Simulation summary

TiW<sub>4</sub> in C2/m, no. 12; PET-MAD-S 1.6 (machine-learned potential); formation energy per atom -0.10 eV per atom